Simulation summary

Calculations on a 5-layer stack of WSe2 in AbA CaC BcB AbA BaB stacking (sites lettered from the bottom, anions in capitals) with optB86b-vdW (remark: not checked against measurements) yield an Ev vs. top-surface vacuum level of -4.976 eV and an E_CBM w.r.t. the vacuum above the top surface of -3.936 eV.
Calculations on a 3-layer stack of InSe in AbbA BccB CbbC stacking (sites lettered from the bottom, anions in capitals) with DFT (LDA) (remark: not checked against measurements) yield an Ev vs. top-surface vacuum level of -5.651 eV and an E_CBM w.r.t. the vacuum above the top surface of -4.824 eV.
Calculations on a two-quintuple-layer α-In2Se3 slab with stacking sequence AbBcA-BaCcB and both tetrahedral sides turned away from the van der Waals gap (at +1% biaxial strain, sites lettered from the bottom, anions in capitals) with rev-vdW-DF2 (remark: not checked against measurements) yield an Ev vs. top-surface vacuum level of -5.251 eV and an E_CBM w.r.t. the vacuum above the top surface of -4.853 eV.
With rev-vdW-DF2 with spin-orbit coupling, we obtain for a 5-layer stack of WS2 in AbA BcB CaC AbA BcB stacking (sites lettered from the bottom, anions in capitals) (remark: not checked against measurements) a zone-center VBM energy with the top-side vacuum level set to zero of -5.448 eV, a share of the VBM partial charge density in layer 1 from the bottom of 1 %, a share of the VBM partial charge density in layer 2 from the bottom of 8 %, a share of the VBM partial charge density in layer 3 from the bottom of 29 %, a share of the VBM partial charge density in layer 4 from the bottom of 45 % and a share of the VBM partial charge density in layer 5 from the bottom of 17 %.